First-principles data

Within PET-OMat-S (machine-learned potential), orthorhombic Al$_{4}$CoNi$_{2}$Rh in #74 is found to have an E$_{form}$ of -0.72 eV/atom.
Within SevenNet-0 (machine-learned potential), rhombohedral Cu$_{2}$O$_{5}$Zn$_{3}$ in #160 is found to have an E$_{form}$ of -1.04 eV/atom.
Within PBE0@PBE, RbLaF4 in R-3m (+0.8% biaxial strain in the (0001) plane) (remark: doubtful: the result may have an error that comes from the set-up or the analysis) is found to have a theoretical energy gap of 11.58 eV.
orthorhombic O$_{4}$ScTa in #65 (biaxially strained by -3.6% in the (001) plane, cell otherwise fixed) was studied in GGA-PBE, where its strain energy per atom equals 45.35 meV atom⁻¹ and its average in-plane stress (tensile positive) equals -17.53 GPa.
Within GGA-PBE, orthorhombic NbO$_{5}$Ta in #25 (uniaxial strain ∥ [001]: -2%) is found to have a CBM effective mass of 0.58 m_0.
tetragonal Ba$_{2}$CaS$_{6}$W in #87 (biaxially strained by +3% in the (100) plane, cell otherwise fixed) was studied in GGA-PBEsol (remark: doubtful: the gap is so narrow that the bands may be inverted), where its CBM effective mass equals 0.43 m_0.
A sheet of In2ClBr (+3% biaxial strain in its plane) was studied in HSE06@PBE (remark: doubtful), where its ionization potential (IP) equals 5.56 eV.
Cd3SeTe2 in P3m1 (at 3 GPa) was studied in DFT-LDA, where its volume equals 29.5 Å³/atom.